## Si(111), with one H on each top Si atom, then modified (added HF: 2.6 per nm²), recoil ejection of F from the surface, kick along the outward normal to the F atom, which has 1 F-Si bond to the surface and is outermost, 1.15 nm² cell at 0 K, one trajectory after a recoil of 4.881 eV, the departing fragment being the kicked atoms with any ligands that hung on them, less any that have broken away
r2SCAN molecular dynamics results
restoring (binding) force on the ejecting fragment at 7.88 fs: 3.06 eV/Å
restoring (binding) force on the ejecting fragment at 16.75 fs: 4.00 eV/Å
restoring (binding) force on the ejecting fragment at 33.25 fs: 3.08 eV/Å
restoring (binding) force on the ejecting fragment at 55.75 fs: 2.98 eV/Å
restoring (binding) force on the ejecting fragment at 142.75 fs: 1.82 eV/Å